Calculations on a film, in (11-20) orientation, of InAu4Sc2Mg (film thickness ~12 Å, {110}-oriented with respect to the parent cubic axes, Ga in place of the outermost In) with optB88-vdW yield a near-Fermi-level density of states (DOS, window half-width ≈ 0.2 eV) of 0.541 states/eV per atom.